{"compound": "P63/mmc Hf(0001) on P4/nmm SnO(001)", "method": "r2SCAN+rVV10 with HSE06 band edges", "remark": "this method failed a lab check: a barrier's change between two metals on one substrate", "electron Schottky barrier [eV]": -0.274, "hole Schottky barrier [eV]": 0.516}
{"compound": "rhombohedral In6WO12 (12-3-1) on a rhombohedral CaCO3 (21-34) substrate", "method": "r2SCAN+rVV10", "interface separation energy [J/m^2]": 1.22, "minimum interfacial distance [angstrom]": 2.12, "interface dipole potential step ΔV [eV]": 0.411}
{"compound": "trigonal HfS2 (0001) on a zircon-type GdVO4 (100) substrate", "method": "r2SCAN+rVV10", "interface separation energy [J/m^2]": 0.337, "minimum interfacial distance [angstrom]": 2.90, "interface dipole potential step ΔV [eV]": -0.255}
{"compound": "junction between GaPSb (31.25% Sb) and Zn0.25Cd0.125Mg0.625S0.875Te0.125, (110) orientation, at the in-plane lattice constant of AlAs0.8125P0.1875", "method": "HSE06 with spin–orbit coupling", "remark": "this method failed a lab check: barrier for electrons", "ΔEc (Zn0.25Cd0.125Mg0.625S0.875Te0.125 relative to GaP0.6875Sb0.3125) [eV]": -0.0451}
{"compound": "cubic TaC (100) on a kesterite Cu2ZnGeTe4 (001) substrate", "method": "r2SCAN+rVV10", "minimum interfacial distance [angstrom]": 2.03, "interface dipole potential step ΔV [eV]": -1.37}
{"compound": "triclinic zinc molybdate", "system": "partner: Ag(001), face: (0 0 1)", "method": "r2SCAN", "r²SCAN adhesion energy per unit area on silver (001) [J/m^2]": 0.41, "r2SCAN wetting ratio with Ag(001)": 0.21, "r2SCAN interface energy with Ag(001) [J/m^2]": 0.96}
{"compound": "benitoite-type BaTiSi3O9 (0001) on a cubic GaAs (111)B substrate", "method": "r2SCAN+rVV10", "interface separation energy [J/m^2]": 1.81, "minimum interfacial distance [angstrom]": 1.80, "interface dipole potential step ΔV [eV]": 1.45}
{"compound": "junction between CdSTe (25% Te) and GaSb, (110) orientation, at the in-plane lattice constant of GaSb", "method": "HSE06 with spin–orbit coupling", "remark": "this method failed a lab check: barrier for electrons", "ΔEc (GaSb relative to CdS0.75Te0.25) [eV]": 0.596}
{"compound": "orthorhombic NiSi (001)/orthorhombic ScAlN2 (010) [wurtzite (10-10)] Schottky contact", "method": "r2SCAN+rVV10 with HSE06 band edges", "remark": "this method failed a lab check: a barrier's change between two metals on one substrate", "electron Schottky barrier [eV]": 1.87, "hole Schottky barrier [eV]": 2.34}
{"compound": "Ru(0001) on TaC(001) (rock salt structure)", "method": "r2SCAN+rVV10", "work of interfacial separation per unit area [J/m^2]": 3.94, "work of adhesion (limited to the metal's work of cohesion) [J/m^2]": 3.94, "wetting angle [°]": 77.6, "metal–substrate distance [angstrom]": 2.18}
{"compound": "cubic ScAs (100) on a tetragonal MgAs4 (101) substrate", "method": "r2SCAN+rVV10", "minimum interfacial distance [angstrom]": 2.46, "interface dipole potential step ΔV [eV]": -0.130}
{"compound": "Fm-3m YP(100) on R3m MoS2(0001)", "method": "r2SCAN+rVV10", "minimum interfacial distance [angstrom]": 3.39, "interface dipole potential step ΔV [eV]": -0.610}
{"compound": "P-62m CaAgP(10-10) on Fm-3m Ar(111)", "method": "r2SCAN+rVV10", "interface separation energy [J/m^2]": 0.167, "minimum interfacial distance [angstrom]": 3.21, "interface dipole potential step ΔV [eV]": 0.520}
{"compound": "P6/mmm AlB2(10-11) on R-3m KLaO2(10-14)", "method": "r2SCAN+rVV10", "minimum interfacial distance [angstrom]": 1.74, "interface dipole potential step ΔV [eV]": 2.25}
{"compound": "I4mm Pb2ZrTiO6(100) [perovskite (110)] on F-43m TiPtGe(110), fit 2", "method": "r2SCAN+rVV10", "interface separation energy [J/m^2]": 2.49, "minimum interfacial distance [angstrom]": 1.84, "interface dipole potential step ΔV [eV]": -0.402}
{"compound": "Ti6ZnIn", "space_group": "Pm-3", "method": "r2SCAN", "formation enthalpy [eV atom⁻¹]": -0.1}